underdense amorphous InGaZnO4 of density 5.24 g/cm³, Ga atom (neighbours O at 1.85, 1.86, 1.86 and 1.94 Å; nearest metal Ga at 3.03 Å; 6.12 Å from the defect) at an O vacancy holding one H (charge 0; as H on metal; the missing O was bonded to 2 Ga and 1 Zn; nearest metals Ga at 1.7 Å, Ga at 1.8 Å, Zn at 3.1 Å, Zn at 3.4 Å and In at 3.8 Å) by HSE06 on r2SCAN geometries (remark: not checked against measurements; a learned potential made the glass; this method's Ga and In couplings were 30 to 70% too small in two measured radicals; the isotropic part lacks core polarization; this form is never the stable one in HSE06) → isotropic ⁶⁹Ga hyperfine interaction A_iso 35.3 MHz, gallium-69 principal hyperfine value of least magnitude 33.3 MHz, principal ⁶⁹Ga hyperfine coupling constant of intermediate magnitude 33.4 MHz, principal value of A(⁶⁹Ga) with the largest magnitude 39.4 MHz
a-InGaO (In:Ga = 1:2), Ga atom (neighbours O at 1.81, 1.83 and 1.84 Å; nearest metal In at 2.81 Å; 2.96 Å from the defect) at an O vacancy holding one H (charge 0; as H on metal; the missing O was bonded to 3 In and 1 Ga; nearest metals Ga at 1.8 Å, In at 2.2 Å, In at 2.4 Å, In at 2.8 Å and Ga at 3.0 Å) by HSE06 on r2SCAN geometries (remark: not checked against measurements; a learned potential made the glass; this method's Ga and In couplings were 30 to 70% too small in two measured radicals; the isotropic part lacks core polarization; this form is never the stable one in HSE06) → isotropic ⁶⁹Ga hyperfine interaction A_iso 934 MHz, gallium-69 principal hyperfine value of least magnitude 873 MHz, principal ⁶⁹Ga hyperfine coupling constant of intermediate magnitude 875 MHz, principal value of A(⁶⁹Ga) with the largest magnitude 1053 MHz
amorphous In-Ga-Zn oxide (In:Ga:Zn = 1:2:1), Ga atom (neighbours O at 1.87, 1.90, 1.92, 2.01 and 2.02 Å; nearest metal Ga at 2.88 Å; 5.08 Å from the defect) at an O vacancy (charge +1; the missing O was bonded to 1 In, 2 Ga and 1 Zn; nearest metals Ga at 1.8 Å, In at 2.4 Å, Ga at 2.4 Å, Zn at 2.4 Å and Ga at 3.5 Å) by DFT (r2SCAN) (remark: not checked against measurements; a learned potential made the glass; this method's Ga and In couplings were 30 to 70% too small in two measured radicals; the isotropic part lacks core polarization; this form is never the stable one in HSE06) → isotropic ⁶⁹Ga hyperfine interaction A_iso 54.8 MHz, gallium-69 principal hyperfine value of least magnitude 53.0 MHz, principal ⁶⁹Ga hyperfine coupling constant of intermediate magnitude 53.2 MHz, principal value of A(⁶⁹Ga) with the largest magnitude 58.2 MHz
a-GaZnO (Ga:Zn = 1:1), Ga atom (neighbours O at 1.80, 1.82 and 1.83 Å; nearest metal Ga at 3.06 Å; 1.78 Å from the defect) at an O vacancy (charge +1; the missing O was bonded to 3 Ga; nearest metals Ga at 1.8 Å, Ga at 2.0 Å, Ga at 2.1 Å, Zn at 3.3 Å and Zn at 3.6 Å) by DFT (r2SCAN) (remark: not checked against measurements; a learned potential made the glass; this method's Ga and In couplings were 30 to 70% too small in two measured radicals; the isotropic part lacks core polarization; this form is never the stable one in HSE06) → isotropic ⁶⁹Ga hyperfine interaction A_iso 216 MHz, gallium-69 principal hyperfine value of least magnitude 192 MHz, principal ⁶⁹Ga hyperfine coupling constant of intermediate magnitude 194 MHz, principal value of A(⁶⁹Ga) with the largest magnitude 264 MHz
amorphous Ga-Zn oxide (Ga:Zn = 5:1), Ga atom (neighbours O at 1.83, 1.92 and 1.96 Å; H at 2.19 Å; nearest metal Ga at 2.87 Å; 1.34 Å from the defect) with the most spin in its sphere at an O vacancy holding one H (charge 0; as H on metal; the missing O was bonded to 3 Ga; nearest metals Ga at 1.3 Å, Ga at 1.7 Å, Ga at 2.8 Å, Ga at 3.3 Å and Ga at 3.5 Å) by LAK on r2SCAN geometries (remark: not checked against measurements; a learned potential made the glass; the isotropic part lacks core polarization; this form is never the stable one in HSE06) → isotropic ⁶⁹Ga hyperfine interaction A_iso 1788 MHz, gallium-69 principal hyperfine value of least magnitude 1732 MHz, principal ⁶⁹Ga hyperfine coupling constant of intermediate magnitude 1737 MHz, principal value of A(⁶⁹Ga) with the largest magnitude 1894 MHz
glassy Ga2O3, Ga atom (neighbours O at 1.85, 1.90, 1.98 and 2.24 Å; nearest metal Ga at 3.00 Å; 1.95 Å from the defect) with the most spin in its sphere at an O vacancy (charge +1; the missing O was bonded to 3 Ga; nearest metals Ga at 1.7 Å, Ga at 2.0 Å, Ga at 2.3 Å, Ga at 3.3 Å and Ga at 3.3 Å) by DFT (r2SCAN) (remark: not checked against measurements; a learned potential made the glass; this method's Ga and In couplings were 30 to 70% too small in two measured radicals; the isotropic part lacks core polarization; this form is never the stable one in HSE06) → isotropic ⁶⁹Ga hyperfine interaction A_iso 1581 MHz, gallium-69 principal hyperfine value of least magnitude 1521 MHz, principal ⁶⁹Ga hyperfine coupling constant of intermediate magnitude 1524 MHz, principal value of A(⁶⁹Ga) with the largest magnitude 1699 MHz
amorphous In-Ga-Zn oxide (In:Ga:Zn = 1:4:1), Ga atom (neighbours O at 1.85, 1.89 and 1.89 Å; nearest metal Ga at 2.96 Å; 1.71 Å from the defect) with the most spin in its sphere at an O vacancy (charge +1; the missing O was bonded to 1 In and 2 Ga; nearest metals Ga at 1.7 Å, In at 2.2 Å, Ga at 2.7 Å, In at 3.4 Å and Ga at 3.4 Å) by DFT (r2SCAN) (remark: not checked against measurements; a learned potential made the glass; this method's Ga and In couplings were 30 to 70% too small in two measured radicals; the isotropic part lacks core polarization; this form is never the stable one in HSE06) → isotropic ⁶⁹Ga hyperfine interaction A_iso 2407 MHz, gallium-69 principal hyperfine value of least magnitude 2346 MHz, principal ⁶⁹Ga hyperfine coupling constant of intermediate magnitude 2351 MHz, principal value of A(⁶⁹Ga) with the largest magnitude 2524 MHz
amorphous In-Ga-Zn oxide (In:Ga:Zn = 1:3:2), Ga atom (neighbours O at 1.82, 1.85 and 1.86 Å; nearest metal Zn at 2.97 Å; 2.07 Å from the defect) with the most spin in its sphere at an O vacancy holding two H (charge +1; as one H on metal and a hydroxyl; the missing O was bonded to 2 Ga and 2 Zn; nearest metals Zn at 1.7 Å, Ga at 1.9 Å, Ga at 2.3 Å, Zn at 2.5 Å and Ga at 3.4 Å) by HSE06 on r2SCAN geometries (remark: not checked against measurements; a learned potential made the glass; it may ionize in a larger cell; this method's Ga and In couplings were 30 to 70% too small in two measured radicals; the isotropic part lacks core polarization; this form is never the stable one in HSE06) → isotropic ⁶⁹Ga hyperfine interaction A_iso 1311 MHz, gallium-69 principal hyperfine value of least magnitude 1251 MHz, principal ⁶⁹Ga hyperfine coupling constant of intermediate magnitude 1252 MHz, principal value of A(⁶⁹Ga) with the largest magnitude 1428 MHz
a-GaZnO (Ga:Zn = 2:1), Ga atom (neighbours O at 1.80, 1.81, 1.87 and 1.95 Å; nearest metal Ga at 3.10 Å; 3.39 Å from the defect) at interstitial H (charge 0; as H on metal; nearest metals Zn at 1.7 Å, Zn at 2.8 Å, Ga at 3.2 Å, Ga at 3.3 Å and Ga at 3.4 Å) by DFT (r2SCAN) (remark: a learned potential made the glass; this method's Ga and In couplings were 30 to 70% too small in two measured radicals; the isotropic part lacks core polarization; this form is never the stable one in HSE06) → isotropic ⁶⁹Ga hyperfine interaction A_iso -9.8 MHz, gallium-69 principal hyperfine value of least magnitude -8.9 MHz, principal ⁶⁹Ga hyperfine coupling constant of intermediate magnitude -10.2 MHz, principal value of A(⁶⁹Ga) with the largest magnitude -10.3 MHz
amorphous In-Ga-Zn oxide (In:Ga:Zn = 2:1:1), Ga atom (neighbours O at 1.84, 1.88, 1.93 and 1.95 Å; nearest metal In at 2.97 Å; 1.8 Å from the defect) at an O vacancy (charge +1; the missing O was bonded to 1 In, 2 Ga and 1 Zn; nearest metals Ga at 1.8 Å, Ga at 1.9 Å, In at 2.2 Å, Zn at 2.2 Å and In at 3.7 Å) by DFT (r2SCAN) (remark: not checked against measurements; a learned potential made the glass; this method's Ga and In couplings were 30 to 70% too small in two measured radicals; the isotropic part lacks core polarization; this form is never the stable one in HSE06) → isotropic ⁶⁹Ga hyperfine interaction A_iso 322 MHz, gallium-69 principal hyperfine value of least magnitude 299 MHz, principal ⁶⁹Ga hyperfine coupling constant of intermediate magnitude 303 MHz, principal value of A(⁶⁹Ga) with the largest magnitude 363 MHz
amorphous In-Ga oxide (In:Ga = 1:5), Ga atom (neighbours O at 1.83, 1.85 and 1.87 Å; nearest metal Ga at 2.71 Å; 1.9 Å from the defect) with the most spin in its sphere at an O vacancy (charge +1; the missing O was bonded to 3 Ga; nearest metals Ga at 1.5 Å, Ga at 1.9 Å, Ga at 2.1 Å, Ga at 3.2 Å and Ga at 3.5 Å) by HSE06 on r2SCAN geometries (remark: not checked against measurements; a learned potential made the glass; this method's Ga and In couplings were 30 to 70% too small in two measured radicals; the isotropic part lacks core polarization; this form is never the stable one in HSE06) → isotropic ⁶⁹Ga hyperfine interaction A_iso 2197 MHz, gallium-69 principal hyperfine value of least magnitude 2114 MHz, principal ⁶⁹Ga hyperfine coupling constant of intermediate magnitude 2116 MHz, principal value of A(⁶⁹Ga) with the largest magnitude 2359 MHz
a-GaZnO (Ga:Zn = 1:2), Ga atom (neighbours O at 1.87, 1.93, 1.97, 2.00 and 2.02 Å; nearest metal Ga at 2.80 Å; 5.02 Å from the defect) at an O vacancy (charge +1; the missing O was bonded to 4 Zn; nearest metals Zn at 1.7 Å, Zn at 1.7 Å, Zn at 2.2 Å, Zn at 3.2 Å and Zn at 3.3 Å) by LAK on r2SCAN geometries (remark: not checked against measurements; a learned potential made the glass; the structure isn't a minimum in HSE06; the isotropic part lacks core polarization; this form is never the stable one in HSE06) → isotropic ⁶⁹Ga hyperfine interaction A_iso 43.6 MHz, gallium-69 principal hyperfine value of least magnitude 41.1 MHz, principal ⁶⁹Ga hyperfine coupling constant of intermediate magnitude 41.5 MHz, principal value of A(⁶⁹Ga) with the largest magnitude 48.1 MHz